Calculations on one H2 molecule in a-C:H network whose H atomic fraction is 36% (represented by C96H54) with r²SCAN+rVV10 (remark: this method missed its lab check on average over such films; the glass is a bond-switching model) yield a median permeation barrier over 5 cells (highest point on the lowest-barrier path through the glass, relative to the free gas) of 0.62 eV, a ZPVE-corrected permeation energy barrier (top of the easiest percolation path through the glass, free gas taken as zero, median over 5 cells) of 0.75 eV, a migration barrier from the lowest-energy site to the highest saddle point on the most favorable path through the glass, median across 5 simulation cells of 0.77 eV and a diffusion barrier height ΔE‡ + ΔZPE (highest point of the easiest path through the glass minus the lowest site, median of 5 cells) of 0.84 eV.
With PBE0-D3(BJ) on r²SCAN+rVV10 geometries, we obtain for one NO molecule in hydrogenated amorphous silicon nitride (a-SiN:H, 20 at.% H, Si44N62H26 supercell) (bottleneck of one cell, ring atoms: 9 Si and 9 N, center to nearest atom of unperturbed glass: 1.69 Å, shortest contact: 1.93 Å for O–H) (remark: not checked against measurements; the glass is a bond-switching model; the search can miss sites where the gas takes an electron or reacts; for the intact gas, which may also react with the glass) a gas permeation barrier, taken as the maximum insertion energy along the easiest path through the glass with respect to the free gas of 0.68 eV.
Calculations on one N2 molecule in organosilicate glass (SiCOH) with one methyl group to three Si (modelled as Si30C10O55H30) with PBE0-D3(BJ) on r²SCAN+rVV10 geometries (remark: not checked against measurements; the glass is a bond-switching model; in some cells what the saddle joins is unconfirmed, or the top is approximate, as no saddle converged, or the barrier is only a lower bound for its path) yield a median permeation barrier over 5 cells (highest point on the lowest-barrier path through the glass, relative to the free gas) of 0.48 eV.
Calculations on one Ar atom in amorphous Al3O3N with r²SCAN on r²SCAN+rVV10 geometries (remark: not checked against measurements; a learned potential made the glass; in some cells one of the path's saddles is unconfirmed, so the barrier may be too low, or a lower path may be missing) yield a median permeation barrier over 5 cells (highest point on the lowest-barrier path through the glass, relative to the free gas) of 5.88 eV and a migration barrier from the lowest-energy site to the highest saddle point on the most favorable path through the glass, median across 5 simulation cells of 3.45 eV.